| formula | symmetry | case | method | remark | substitution energy [eV] |
|---|---|---|---|---|---|
| ScCuGa2 | P4/mmm | W dopant on a Sc site, on 1 of 8 sublattice sites | TM | doubtful: it includes the strain energy of another functional's geometry | 1.5 |
| CaGa2O4 (calcium gallate) | Fd-3m | Na dopant on a Ca site, on 1 of 4 sublattice sites | LDA | doubtful: it includes the strain energy of another functional's geometry | 4.9 |
| Sr2MgAu4Si3 | P-4m2 | Ni dopant on a Si site (4-fold site), on 1 of 12 sublattice sites | r2SCAN+rVV10 | doubtful | 1.4 |
| CuCdGaS3 | Cm | P dopant on a S site (next to 2 Cd, 1 Cu and 1 Ga), on 1 of 18 sublattice sites | r2SCAN | - | 1.6 |
| Cu3NbS3Se | R3m | Mg dopant on a Cu site, on 1 of 12 sublattice sites | TM | doubtful: it includes the strain energy of another functional's geometry | -0.2 |
| AgNCO | P21/m | As dopant on an O site, on 1 of 8 sublattice sites | r2SCAN+D4 | - | 1.8 |
| MgHgSn2P4 | I-4 | Se dopant on a P site, on 1 of 16 sublattice sites | optB88-vdW | doubtful: it includes the strain energy of another functional's geometry | -0.1 |
| MgZn3Sn2O8 | C2/m | F substituting for O (next to 1 Mg, 2 Sn and 1 Zn), 1 in 16 | PBEsol+D3 | doubtful: it includes the strain energy of another functional's geometry | 0.5 |
| TiNb2Sb | P42/mmc | In substituting for Sb, 1 in 8 | MACE-MPA-0 (machine-learned potential) | - | 1.1 |
| Na2BiSbO4 | C2 | Cl dopant on an O site (3-fold site), on 1 of 16 sublattice sites | LDA | doubtful: it includes the strain energy of another functional's geometry | 2.1 |
| Ti2GaC MAX phase | P63/mmc | Bi dopant on a Ti site, on 1 of 16 sublattice sites | PBEsol | - | 5.2 |
| NiCuAl2 | Fm-3m | Au dopant on a Cu site, on 1 of 8 sublattice sites | PET-OMat-S (machine-learned potential) | - | 0.2 |
| L12 Pt3Sn | Pm-3m | Cd dopant on a Sn site, on 1 of 8 sublattice sites | rMS-RPBEl | doubtful: it includes the strain energy of another functional's geometry | 0.6 |
| ZrTiNb2N4 | P3m1 | P dopant on a N site (next to 3 Nb and 3 Ti), on 1 of 16 sublattice sites | r2SCAN | - | 3.3 |
| TaGe2 | P3212 | Ga substituting for Ge, 1 in 18 | PET-OMat-S (machine-learned potential) | - | 0.0 |
| HfRh4Zn2Al | P4/mmm | Cd substituting for Al, 1 in 4 | HSE06 | - | 2.4 |